Simulation summary

BaGa4Sn (space group P3m1, trigonal) / PBEsol / density of states N(E) averaged over approximately E_F ± 0.2 eV: 0.392 states/eV per atom
ferroelectric orthorhombic ZrO2 (100), 13.3 Å film / r2SCAN+rVV10 / EA: 3.58 eV; vs experiment: ZrO2 (phase not stated): electron affinity 2.4 eV
CuAgIn2S4 (space group Ama2) / HSE06 (remark: doubtful: it includes the strain energy of another functional's geometry) / AgInS2–CuInS2 mixing energy (Ama2 endmembers as reference): 16.84 meV atom⁻¹
B32 LiZn (111), 10.7 Å film / PBE / work function Φ: 2.81 eV